With PBEsol+D3(BJ), we obtain for Zn5MgS4Se2 (#156) (+2% biaxial strain in the (0001) plane) an average volume per atom of 20.6 Å^3/atom. With r2SCAN+rVV10, we obtain for AlBN2 (#8) (-0.5% biaxial strain in the (100) plane) a length of lattice vector a of 5.639 Å, a b of 2.697 Å, a lattice parameter c of 4.789 Å, a theoretical density of 3.078 g/cm3, a ⟨d_NN⟩ of 1.581 Å and a smallest first-neighbour distance of boron of 1.494 Å. Calculations on barium platinum hydride (Ba2PtH4) (#139) with B3PW91 yield a calculated bandgap energy of 2.83 eV. With PET-MAD-S 1.6 (machine-learned potential), we obtain for cesium platinum hydride (Cs2PtH4) (#139) a lowest ω_opt(Γ) (< 0 if imaginary) of 41.27 cm-1. With DFT-PBEsol, we obtain for the V-Cu-Al compound VCu2Al (#225) (remark: without LO-TO splitting) a top zone-centre optical mode of 293 cm-1. With DFT-PBEsol, we obtain for LaBaNO (#160) (+0.5% biaxial strain in the (10-10) plane) a calculated minimum direct energy gap of 0.955 eV. Calculations on the Ti-Hg compound Ti2Hg (#139) with r2SCAN+SOC yield an E_form of -0.17 eV atom⁻¹. With rMS-RPBEl, we obtain for the Zr-Ru-Fe-Sn compound ZrRuFeSn (#216) (+2.4% uniaxial strain along [110], other dimensions held) an E_strained − E_unstrained of 8.948 meV per atom and a uniaxial stress (+ tensile, − compressive) of 7.620 GPa. Calculations on Tl2SCl6 (Fm-3m) with LAK yield an E_form of -0.77 eV atom⁻¹. With DFT-HSE06, we obtain for GaPd2Cu (Fm-3m) a density of states within about 0.2 eV of the Fermi energy of 0.342 states/eV per atom and a mean Fermi speed of 8.824 10⁵ m/s. With LC-ωPBE, we obtain for Cs3OI (#221) a calculated minimum direct energy gap of 6.556 eV. With r2SCAN+D3(BJ)-ATM, we obtain for PtTaSe3Te (#8) a density of states within about 0.2 eV of the Fermi energy of 0.557 states/eV per atom.